formula; symmetry; functional; R at λ = 450 nm [%]; R at λ = 550 nm [%]; R at λ = 633 nm [%]; R at λ = 650 nm [%]
orthorhombic TmAu; Cmcm; r2SCAN; 58; 61; 65; 65
La4Rh3Ga16; P4/mmm; r2SCAN; 57; 61; 59; 59